Simulation summary

## bilayer with Mo0.75W0.25Te2 on top of MgAl2Se4
r2SCAN+rVV10 results
binding energy E_b: 14.0 meV Å⁻²
interlayer distance: 3.78 Å
interface dipole: 0.0938 eV

## MoSe2 on TiNBr
r2SCAN+rVV10 results
remark: unreliable, as it has next to no gap
binding energy E_b: 13.3 meV Å⁻²
interlayer distance: 3.52 Å
interface dipole: 0.0550 eV